Simulation summary

| Formula | Symmetry | System | Functional | Remark | Result |
|---|---|---|---|---|---|
| O on Se's site beside a vacancy of Se in the same plane in free-standing monolayer 2H-WSe2 | - | - | dielectric-dependent range-separated hybrid r²SCAN | such values missed their lab check | (1-/0) defect level above the top of the valence band 1.91 eV; (1-/0) defect level below the bottom of the conduction band 0.67 eV; absolute (0/-1) transition level (vacuum level = 0) -3.86 eV |
| beta-silicon nitride | - | Si-site Re, total magnetization (μB): 1 for q = -2, 0 for q = -3 | r2SCAN | one charge is never the lowest (negative U); this method missed its lab check | (3-/2-) defect level above the top of the valence band 3.18 eV; (3-/2-) defect level below the bottom of the conduction band 1.81 eV |
| 3C-SiC | F-43m | interstitial Co | G0W0 from r²SCAN + r²SCAN relaxation energies | a lower state may be missing; less sure for a partly filled d or f shell; a charge may not be stable; an unsure finite-size correction; not converged with the cell's size; not checked against measurements | (2+/3+) defect level above the top of the valence band 0.20 eV |
| tetragonal BTO | - | C at an interstitial site | r²SCAN with HSE06 band edges | the perfect host is probably unstable at 0 K; a lower state may be missing; the host's gap is unsure | (2+/4+) defect level above the top of the valence band 2.70 eV; (2+/4+) defect level below the bottom of the conduction band 0.61 eV; (0/2+) defect level above the top of the valence band 2.71 eV; (0/2+) defect level below the bottom of the conduction band 0.60 eV |
| extra copper atom in organosilicate glass (SiCOH) in which every Si bears one methyl group | - | ensemble mean over amorphous models, lowest-energy site in each | PBEsol on r²SCAN geometries | not checked against measurements; the glass is a bond-switching model | (1-/1+) defect level above the top of the valence band 3.41 eV |
| monoclinic hafnia | P2_1/c | Co at an interstitial site, overall spin moment 2 μB when the defect charge is +1, 1 μB when it is 0, metastable arrangement when it is +1 | DD-r²SCAN | - | (0/1+) defect level above the top of the valence band 5.09 eV; (0/1+) defect level below the bottom of the conduction band 1.49 eV |
| B-tantala | - | O-site Br, 4e Wyckoff site, 2 Ta neighbours, mean distance 1.91 Å | HSE06 | the host's gap is unsure; this method missed its lab check | (1+/3+) defect level above the top of the valence band 1.05 eV; (1+/3+) defect level below the bottom of the conduction band 3.71 eV; (0/1+) defect level above the top of the valence band 4.56 eV; (0/1+) defect level below the bottom of the conduction band 0.20 eV |
| diamond-cubic Ge | Fd-3m | interstitial Mn, in its lowest form at each charge | HSE06 | - | (1+/2+) defect level above the top of the valence band 0.50 eV; pressure dependence of the (+2/+1) level above EV, d(ET − EV)/dP -29 meV/GPa; d[EC − ε(+2/+1)]/dP 79 meV/GPa |
| diamond cubic silicon | - | Y at an interstitial site, charge-state-specific ground-state geometry | r2SCAN | the spin is unsure | (1+/2+) defect level above the top of the valence band 0.33 eV; pressure dependence of the (+2/+1) level above EV, d(ET − EV)/dP -15 meV/GPa; d[EC − ε(+2/+1)]/dP -2 meV/GPa |
| excess Zn atom in non-crystalline Al2O3 | - | ensemble mean over amorphous models, lowest-energy site in each | r²SCAN+rVV10 on r²SCAN geometries | not checked against measurements; a learned potential made the glass | (0/2+) defect level above the top of the valence band 2.81 eV |
| adatom of H on free-standing monolayer MoS2 (2H) under 2% biaxial compression | - | - | HSE06 | such values missed their lab check | (0/1+) defect level above the top of the valence band 1.24 eV; (0/1+) defect level below the bottom of the conduction band 1.26 eV; absolute (+1/0) transition level (vacuum level = 0) -5.04 eV; (1-/0) defect level above the top of the valence band 2.08 eV; (1-/0) defect level below the bottom of the conduction band 0.42 eV; absolute (0/-1) transition level (vacuum level = 0) -4.20 eV |
| freestanding monolayer h-BN with Si substituted at the B site | - | - | HSE06 | such values missed their lab check | (0/1+) defect level above the top of the valence band 1.64 eV; absolute (+1/0) transition level (vacuum level = 0) -4.93 eV; (1-/0) defect level above the top of the valence band 4.39 eV; absolute (0/-1) transition level (vacuum level = 0) -2.18 eV |
| 2H-aluminum nitride | - | N-on-Al antisite defect, total magnetization (μB): 1 for q = -1, 2 for q = -2 | HISS | this method missed its lab check | (2-/1-) defect level above the top of the valence band 3.68 eV; (2-/1-) defect level below the bottom of the conduction band 2.93 eV |
| Al7 In1 N8 | Cm | N-site B, chemically ordered alloy, 2a site, 4 Al neighbors, mean bond length 1.94 Å | G0W0 from r²SCAN + r²SCAN relaxation energies | the host's gap may be too narrow; not converged with the cell's size; not checked against measurements | (2-/1-) defect level above the top of the valence band 3.73 eV |
| hexagonal gallium(III) nitride | - | Ga-site Ru, charge-state-specific ground-state geometry | HSE06 | the spin is unsure; not checked against measurements | (1-/0) defect level above the top of the valence band 3.01 eV; pressure dependence of the (0/-1) level above EV, d(ET − EV)/dP 23 meV/GPa; d[EC − ε(0/-1)]/dP 15 meV/GPa |
| α-arsenic selenide | - | Se-site Si, 4e Wyckoff site, 2 As neighbours, mean distance 2.43 Å | DD-RSH-CAM | - | (0/2+) defect level above the top of the valence band 0.89 eV; (0/2+) defect level below the bottom of the conduction band 1.29 eV |
| Al7 N8 Sc1 | Cm | Sc-site Re, alloy with ordered site occupancies | HSE06 | spin-orbit coupling matters here, and is left out; less sure for a partly filled d or f shell; the host's gap may be too narrow | (2+/3+) defect level above the top of the valence band 0.94 eV; (2+/3+) defect level below the bottom of the conduction band 4.44 eV; (1+/2+) defect level above the top of the valence band 2.60 eV; (1+/2+) defect level below the bottom of the conduction band 2.77 eV; (0/1+) defect level above the top of the valence band 3.45 eV; (0/1+) defect level below the bottom of the conduction band 1.92 eV |
| excess Co atom in non-crystalline Si2N2O | - | ensemble mean over amorphous models, lowest-energy site in each | HSE06 on r²SCAN geometries | not checked against measurements; a learned potential made the glass; the guest binds to a flaw of the glass in some cells | (1+/2+) defect level above the top of the valence band 1.34 eV; (0/1+) defect level above the top of the valence band 2.31 eV; (1-/0) defect level above the top of the valence band 3.43 eV |
| zinc-blende ZnTe | - | Ru at an interstitial site | r²SCAN+rVV10 with HSE06 band edges | a lower state may be missing; spin-orbit coupling matters here, and is left out; less sure for a partly filled d or f shell; a charge may not be stable | (2-/0) defect level above the top of the valence band 2.10 eV; (2-/0) defect level below the bottom of the conduction band 0.22 eV |
| zircon-type hafnium orthosilicate | - | Hf-site Mn, charge-state-specific ground-state geometry | DD-r²SCAN | not checked against measurements | (2-/1-) defect level above the top of the valence band 3.58 eV; pressure dependence of the (-1/-2) level above EV, d(ET − EV)/dP 58 meV/GPa; d[EC − ε(-1/-2)]/dP -34 meV/GPa |
| corundum (aluminum oxide) | - | O-site Se, net spin 1 μB at charge +3 and 0 μB at charge +2, in a metastable form at charge +3 and +2 | HSE06 | one charge is never the lowest (negative U) | (2+/3+) defect level above the top of the valence band 2.55 eV; (2+/3+) defect level below the bottom of the conduction band 5.56 eV |
| zinc-blende gallium(III) arsenide | - | N at an interstitial site | DD-RSH-CAM | a lower state may be missing; spin-orbit coupling matters here, and is left out; this method missed its lab check | (0/1+) defect level above the top of the valence band 0.17 eV; (0/1+) defect level below the bottom of the conduction band 1.41 eV; (1-/0) defect level above the top of the valence band 0.87 eV; (1-/0) defect level below the bottom of the conduction band 0.70 eV |
| silicon carbodiimide nitride (Si2CN4) | Aea2 | C-site Al | DD-RSH-CAM | this method missed its lab check | (1+/3+) defect level above the top of the valence band 2.11 eV; (1+/3+) defect level below the bottom of the conduction band 5.36 eV; (0/1+) defect level above the top of the valence band 2.45 eV; (0/1+) defect level below the bottom of the conduction band 5.02 eV; (1-/0) defect level above the top of the valence band 3.16 eV; (1-/0) defect level below the bottom of the conduction band 4.31 eV |
| t-zirconium dioxide | - | Zr-site Li | G0W0 from r²SCAN + r²SCAN relaxation energies | the host's gap may be too narrow; the carriers probably lie mostly on the host's atoms; not converged with the cell's size; not checked against measurements | (3-/1-) defect level above the top of the valence band 1.68 eV |